Q: What does TASK give for the (100) surface of AgSn2Bi in P21/m (7.9 Å film)?
A: The DOS within ~0.2 eV of EF is 0.308 states/eV per atom.

Q: What does mBEEF give for the Ag3Pt (11-20) surface in R-3m (8.4 Å thick) (remark: doubtful)?
A: The DOS within ~0.2 eV of EF is 0.390 states/eV per atom.

Task: estimate the HISS result for the InSc4C2S (11-20) surface in P-6m2 (5.0 Å thick).
Answer: DOS within ~0.2 eV of EF 0.209 states/eV per atom

Q: What does optB86b-vdW give for Pd2ZrLaSb2 in P-3m1?
A: The DOS within ~0.2 eV of EF is 0.553 states/eV per atom.

Task: estimate the DFT (PBEsol) result for the AlAg2Ba (11-20) surface in R-3m (11.4 Å thick).
Answer: DOS within ~0.2 eV of EF 0.776 states/eV per atom

Q: What does DFT (r2SCAN) give for the SnScBa (100) surface in P4/nmm (12.4 Å thick)?
A: The DOS within ~0.2 eV of EF is 1.273 states/eV per atom.

Q: What does DFT (r2SCAN) give for the SnPd6Sb2 (10-10) surface in P-62m (12.9 Å thick)?
A: The DOS within ~0.2 eV of EF is 0.370 states/eV per atom.

Q: What does hybrid DFT (HSE06) give for Fe2Tb2CSi2 in C2/m?
A: The DOS within ~0.2 eV of EF is 0.266 states/eV per atom, the spin polarisation in the vicinity of the Fermi level is 7.15 % and the maximum local spin moment is 6.016 Bohr magnetons.

Task: estimate the DFT (PBEsol) result for the (001) surface of PdHg in P213 (10.4 Å film).
Answer: DOS within ~0.2 eV of EF 0.344 states/eV per atom

Task: estimate the DFT (PBEsol) result for the SnTiZr (100) surface in P4/nmm (9.9 Å thick).
Answer: DOS within ~0.2 eV of EF 1.396 states/eV per atom

Task: estimate the optB88-vdW result for the PtTe (101) surface in P4_2/mmc (10.2 Å thick) (remark: doubtful).
Answer: DOS within ~0.2 eV of EF 0.163 states/eV per atom

Task: estimate the r²SCAN+SOC result for the RhBa2 (11-20) surface in P-3m1 (8.8 Å thick) (remark: doubtful).
Answer: DOS within ~0.2 eV of EF 0.880 states/eV per atom

Task: estimate the SOGGA result for the Hf3P (010) surface in Cmcm (10.2 Å thick).
Answer: DOS within ~0.2 eV of EF 0.958 states/eV per atom

Task: estimate the DFT (r2SCAN) result for ZrAgAl in P-62m.
Answer: DOS within ~0.2 eV of EF 0.360 states/eV per atom

Task: estimate the MS-PBEl result for AlCo3 in P-6m2.
Answer: DOS within ~0.2 eV of EF 0.676 states/eV per atom, average band velocity magnitude at EF 3.257 10⁵ m/s, spin polarisation in the vicinity of the Fermi level -45.61 % and maximum local spin moment 1.829 Bohr magnetons

Q: What does hybrid DFT (HSE06) give for the (0001) surface of Pd2CuSn4 in R-3m (9.0 Å film)?
A: The DOS within ~0.2 eV of EF is 0.507 states/eV per atom.